With r²SCAN, we obtain for Ru2Al3 [No. 164] a formation energy of -0.49 eV/atom.
Calculations on 4H-SrMnO3 [P63/mmc] with r2SCAN+U yield a formation energy of -2.55 eV/atom.
With r²SCAN, we obtain for ordered Sc2Te0.5S2.5 [No. 12] a formation energy of -1.93 eV/atom.
With r²SCAN, we obtain for Th2Se3 [Pnma] a formation energy of -1.96 eV/atom. Experimentally, Th2Se3 (Pnma) has a formation enthalpy of -936 kJ/mol, or -1.94 eV/atom (298 K, static bomb calorimetry).
Calculations on Ti2ON2 [No. 1] with r2SCAN+rVV10 yield a formation energy of -2.20 eV/atom.
With r²SCAN, we obtain for Ag2HgGeTe4 [I-4] a formation energy of -0.13 eV/atom.
Calculations on Ti3SnO8 [No. 65] with HSE yield a formation energy of -2.78 eV/atom.
With r²SCAN, we obtain for Sr2Au3Zn2 [No. 63] a formation energy of -0.64 eV/atom.
With r2SCANh, we obtain for tantala (Ta2O5) [No. 5] a formation energy of -2.68 eV/atom. Experiment gives Ta2O5 (phase not stated) a formation enthalpy of -2091.6 kJ/mol, or -3.0969 eV/atom (298 K).
Calculations on SrCaGe [No. 62] with r²SCAN yield a formation energy of -0.73 eV/atom.
With r2SCAN+rVV10, we obtain for Zn(C2H5N5)(CO3) [Pna21] a formation energy of -0.55 eV/atom.
Calculations on tetragonal cuprous sulfide with r²SCAN yield a formation energy of -0.20 eV/atom. In the lab, Cu2S (α) shows a formation enthalpy of -80.115 kJ/mol (298 K).
Calculations on Gd3InO6 [No. 148] with r²SCAN yield a formation energy of -3.26 eV/atom.
Calculations on Co4InAs3 [P-6m2] with r2SCAN+rVV10 yield a formation energy of -0.07 eV/atom.
Calculations on MgZnTe2 [I-42d] with r2SCAN+rVV10 yield a formation energy of -0.77 eV/atom.
Calculations on Na2Mn3O7 [No. 2] with r2SCAN+U yield a formation energy of -1.95 eV/atom.
With r2SCAN+rVV10, we obtain for ordered ZnTe0.8Se0.2 [No. 44] a formation energy of -0.58 eV/atom.
With HSE, we obtain for Li4GeO4 [Cmcm] a formation energy of -2.06 eV/atom.
Calculations on La3Au2N [No. 63] with r2SCAN+rVV10 yield a formation energy of -1.07 eV/atom.
With r²SCAN, we obtain for AgMg2GaS4 [No. 121] a formation energy of -1.14 eV/atom.
With HSE, we obtain for Ba3SrZn2W2O12 [No. 160] a formation energy of -2.50 eV/atom.
Calculations on Co3Ni [No. 194] with r²SCAN yield a formation energy of -0.02 eV/atom.
Calculations on NaCaBi2 [P4/mmm] with r²SCAN yield a formation energy of -0.65 eV/atom.
Calculations on CaMg6MnO8 [No. 123] with r2SCAN+U yield a formation energy of -2.85 eV/atom.
With HSE, we obtain for CsTiO(AsO4) [Pna21] a formation energy of -2.22 eV/atom.
With r²SCAN, we obtain for Sc6Se2S3 [No. 12] a formation energy of -1.80 eV/atom.
With r²SCAN, we obtain for CaMgGe2O6 [No. 15] a formation energy of -2.46 eV/atom.
With r2SCAN+U, we obtain for Fe4O5 [No. 87] a formation energy of -1.50 eV/atom.
Calculations on La5Ir2O12 [No. 12] with r²SCAN yield a formation energy of -2.81 eV/atom.
Calculations on Ba2CrO4 [No. 14] with r2SCAN+U yield a formation energy of -2.77 eV/atom.
With optB86b-vdW, we obtain for Pd2Se3 [No. 59] a formation energy of -0.25 eV/atom.
With r2SCAN+rVV10, we obtain for FeHfI6 [No. 163] a formation energy of -0.76 eV/atom.